TiCu (space group Pmma) by DFT-PBEsol -> bulk modulus 141 GPa
KBe4As3 (space group P4/mmm) by DFT-PBEsol -> bulk modulus 48 GPa
ordered Ba0.5Sr0.5CaSn (space group Pmn21) by DFT-PBEsol -> bulk modulus 31 GPa
ordered Zn0.75Hg0.25S0.25Se0.5Te0.25 (space group Pmm2) by DFT-PBEsol -> bulk modulus 60 GPa
TiAgAl2 (space group P-6m2) by DFT-PBEsol -> bulk modulus 115 GPa
lithium thiogallate (space group P-4m2) by PET-MAD-S 1.6+D3(BJ) (machine-learned potential) -> bulk modulus 52 GPa
Ti2Pt2NiCuAl2 (space group P-4m2) by hybrid DFT (HSE06) -> bulk modulus 185 GPa
Ni9CdIn2 (space group P-3m1) by MACE-MPA-0 (machine-learned potential) -> bulk modulus 151 GPa
Sr2ZnAgP2 (space group P-6m2) by DFT-PBEsol -> bulk modulus 59 GPa
Ba2CaCl6 (space group P-62m) by PET-OMat-S (machine-learned potential) -> bulk modulus 36 GPa
K2PtP2 (space group Cmcm) by PET-OMAD-S (machine-learned potential) -> bulk modulus 22 GPa
Lu2S2Se (space group Immm) by DFT-PBEsol -> bulk modulus 56 GPa
MgZrIrCo (space group F-43m) by hybrid DFT (HSE06) -> bulk modulus 171 GPa
Sc3Zr (space group P4/mmm) by PET-OMat-S (machine-learned potential) -> bulk modulus 57 GPa
BeZnHg4TeSe5 (space group Cm) by SevenNet-0 (machine-learned potential) -> bulk modulus 45 GPa
La3PS2 (space group Immm) by SevenNet-l3i5 (machine-learned potential) -> bulk modulus 72 GPa
HfPt2O6 (space group P-31m) by PET-OMat-S (machine-learned potential) -> bulk modulus 202 GPa
CaLaPdCu (space group F-43m) by PET-OMAD-S (machine-learned potential) -> bulk modulus 58 GPa
Cs2SiCl6 (space group Fm-3m) by DFT-PBEsol -> bulk modulus 12 GPa
Sb2S2Se (space group Pnnm) by PET-OMat-S (machine-learned potential) -> bulk modulus 28 GPa
K3MgCdBiO6 (space group C2) by PET-OMat-S (machine-learned potential) -> bulk modulus 75 GPa
FrCsPb2F6 (space group Fm-3m) by PET-MAD-S 1.6+D3(BJ) (machine-learned potential) -> bulk modulus 46 GPa
Zr3VRu4 (space group Im-3m) by DFT-PBEsol -> bulk modulus 208 GPa
Ca2IrCuC (space group P4/mmm) by DFT-PBEsol -> bulk modulus 83 GPa
MgAg2Sn (space group P4/mmm) by DFT-PBEsol -> bulk modulus 80 GPa
Pb2SnSSe2 (space group P-3m1) by BEEF-vdW -> bulk modulus 46 GPa
ordered Sn0.375Ge0.375Si0.25 (space group R3m) by PET-OMAD-S (machine-learned potential) -> bulk modulus 55 GPa
ScRhZnAu (space group Pmmm) by DFT-PBEsol -> bulk modulus 151 GPa
Ti3NbN4 (space group I4/mmm) by DFT-PBEsol -> bulk modulus 310 GPa
ordered Zr0.5Ti1.5Ge (space group I4mm) by PET-OMAD-S (machine-learned potential) -> bulk modulus 121 GPa
ZnInGaTe4 (space group I-4) by MACE-MPA-0 (machine-learned potential) -> bulk modulus 31 GPa
ordered Fe3Sn0.5Ge0.5 (space group P4/mmm) by MACE-MPA-0 (machine-learned potential) -> bulk modulus 152 GPa